{"formula": "orthorhombic BaIn2O4", "sg": "Pnma, orthorhombic", "xc": "DFT-r2SCAN", "electron DOS mass mde [m_e]": 0.28, "effective density of states in the conduction band at 300 K [cm^-3]": 3.7e+18, "CB1–CB2 separation [eV]": 1.34, "hole effective mass mh* [m_e]": 4.4, "effective hole mass for density of states calculations [m_e]": 13, "hole effective density of states (Nv) at 300 K [cm^-3]": 1.1e+21}
{"formula": "triclinic K2UBrCl6", "sg": "P1, triclinic", "xc": "r2SCAN+U", "electron DOS mass mde [m_e]": 5.9, "effective density of states in the conduction band at 300 K [cm^-3]": 3.6e+20, "spacing of the two lowest conduction bands in the spin channel of the CBM [eV]": 0.01, "absolute energy difference between the majority- and minority-spin conduction band edges [eV]": 0.51, "effective hole mass for density of states calculations [m_e]": 16, "hole effective density of states (Nv) at 300 K [cm^-3]": 1.6e+21}
{"formula": "trigonal KCdCrF6", "sg": "P-31c, trigonal", "xc": "r2SCAN+U", "electron DOS mass mde [m_e]": 1.2, "effective density of states in the conduction band at 300 K [cm^-3]": 3.4e+19, "spacing of the two lowest conduction bands in the spin channel of the CBM [eV]": 0.15, "absolute energy difference between the majority- and minority-spin conduction band edges [eV]": 0.01, "effective hole mass for density of states calculations [m_e]": 30, "hole effective density of states (Nv) at 300 K [cm^-3]": 4.2e+21}
{"formula": "cubic Rb2CaNiF6", "sg": "Fm-3m, cubic", "xc": "r2SCAN+U", "electron DOS mass mde [m_e]": 47, "effective density of states in the conduction band at 300 K [cm^-3]": 8.1e+21, "spacing of the two lowest conduction bands in the spin channel of the CBM [eV]": 0.00, "hole effective mass mh* [m_e]": 36, "effective hole mass for density of states calculations [m_e]": 36, "hole effective density of states (Nv) at 300 K [cm^-3]": 5.5e+21}
{"formula": "Cs2MgGeBr6", "sg": "Fm-3m", "xc": "r2SCAN+rVV10", "electron DOS mass mde [m_e]": 0.86, "effective density of states in the conduction band at 300 K [cm^-3]": 2e+19, "CB1–CB2 separation [eV]": 1.68, "hole effective mass mh* [m_e]": 1.3, "effective hole mass for density of states calculations [m_e]": 5.8, "hole effective density of states (Nv) at 300 K [cm^-3]": 3.5e+20}
{"formula": "monoclinic Ba2PbWO6", "sg": "C2/m, monoclinic", "xc": "DFT-r2SCAN", "electron DOS mass mde [m_e]": 0.89, "effective density of states in the conduction band at 300 K [cm^-3]": 2.1e+19, "CB1–CB2 separation [eV]": 0.15, "hole effective mass mh* [m_e]": 0.49, "effective hole mass for density of states calculations [m_e]": 0.96, "hole effective density of states (Nv) at 300 K [cm^-3]": 2.3e+19}
{"formula": "triclinic CsZrPS5", "sg": "P-1, triclinic", "xc": "r2SCAN+rVV10", "electron DOS mass mde [m_e]": 4.1, "effective density of states in the conduction band at 300 K [cm^-3]": 2.1e+20, "CB1–CB2 separation [eV]": 0.43, "hole effective mass mh* [m_e]": 3.2, "effective hole mass for density of states calculations [m_e]": 4.2, "hole effective density of states (Nv) at 300 K [cm^-3]": 2.2e+20}
{"formula": "monoclinic NaAg2InF6", "sg": "P21/c, monoclinic", "xc": "DFT-r2SCAN", "electron DOS mass mde [m_e]": 0.50, "effective density of states in the conduction band at 300 K [cm^-3]": 8.8e+18, "CB1–CB2 separation [eV]": 2.30, "hole effective mass mh* [m_e]": 15, "effective hole mass for density of states calculations [m_e]": 12, "hole effective density of states (Nv) at 300 K [cm^-3]": 1.1e+21}
{"formula": "rhombohedral Rb2NaYbF6", "sg": "R-3, rhombohedral", "xc": "DFT-r2SCAN", "electron DOS mass mde [m_e]": 27, "effective density of states in the conduction band at 300 K [cm^-3]": 3.6e+21, "spacing of the two lowest conduction bands in the spin channel of the CBM [eV]": 4.21, "effective hole mass for density of states calculations [m_e]": 43, "hole effective density of states (Nv) at 300 K [cm^-3]": 7e+21, "energy separation to the next valence band of the same spin [eV]": 0.00}
{"formula": "trigonal Gd6MgSi2S14", "sg": "P3, trigonal", "xc": "DFT-r2SCAN", "electron DOS mass mde [m_e]": 2.1, "effective density of states in the conduction band at 300 K [cm^-3]": 7.6e+19, "spacing of the two lowest conduction bands in the spin channel of the CBM [eV]": 0.14, "absolute energy difference between the majority- and minority-spin conduction band edges [eV]": 0.01, "hole effective mass mh* [m_e]": 1.6, "effective hole mass for density of states calculations [m_e]": 1.8}
{"formula": "monoclinic BaZr2O5", "sg": "C2/m, monoclinic", "xc": "DFT-r2SCAN", "electron DOS mass mde [m_e]": 1.3, "effective density of states in the conduction band at 300 K [cm^-3]": 3.9e+19, "CB1–CB2 separation [eV]": 0.23, "hole effective mass mh* [m_e]": 4.9, "effective hole mass for density of states calculations [m_e]": 5.7, "hole effective density of states (Nv) at 300 K [cm^-3]": 3.4e+20}
{"formula": "orthorhombic Ba2BiCoO5", "sg": "Cmc21, orthorhombic", "xc": "r2SCAN+U", "electron DOS mass mde [m_e]": 20, "effective density of states in the conduction band at 300 K [cm^-3]": 2.2e+21, "spacing of the two lowest conduction bands in the spin channel of the CBM [eV]": 0.00, "hole effective mass mh* [m_e]": 9.0, "effective hole mass for density of states calculations [m_e]": 10, "hole effective density of states (Nv) at 300 K [cm^-3]": 8.1e+20}
{"formula": "C2H3ClCu2N4S", "sg": "C2/c", "xc": "r2SCAN+rVV10", "electron DOS mass mde [m_e]": 12, "effective density of states in the conduction band at 300 K [cm^-3]": 9.9e+20, "CB1–CB2 separation [eV]": 0.00, "hole effective mass mh* [m_e]": 20, "effective hole mass for density of states calculations [m_e]": 12, "hole effective density of states (Nv) at 300 K [cm^-3]": 1.1e+21}
{"formula": "Ga3AlSe4", "sg": "P63mc", "xc": "r2SCAN+rVV10", "electron DOS mass mde [m_e]": 1.4, "effective density of states in the conduction band at 300 K [cm^-3]": 4.3e+19, "CB1–CB2 separation [eV]": 0.00, "hole effective mass mh* [m_e]": 0.43, "effective hole mass for density of states calculations [m_e]": 0.88, "hole effective density of states (Nv) at 300 K [cm^-3]": 2.1e+19}
{"formula": "cubic LaOF", "sg": "F-43m, cubic", "xc": "DFT-r2SCAN", "electron DOS mass mde [m_e]": 20, "effective density of states in the conduction band at 300 K [cm^-3]": 2.2e+21, "CB1–CB2 separation [eV]": 0.50, "hole effective mass mh* [m_e]": 8.0, "effective hole mass for density of states calculations [m_e]": 24, "hole effective density of states (Nv) at 300 K [cm^-3]": 2.9e+21}
{"formula": "monoclinic Rb4PtO4", "sg": "C2/m, monoclinic", "xc": "DFT-r2SCAN", "electron DOS mass mde [m_e]": 16, "effective density of states in the conduction band at 300 K [cm^-3]": 1.5e+21, "spacing of the two lowest conduction bands in the spin channel of the CBM [eV]": 0.16, "hole effective mass mh* [m_e]": 19, "effective hole mass for density of states calculations [m_e]": 13, "hole effective density of states (Nv) at 300 K [cm^-3]": 1.1e+21}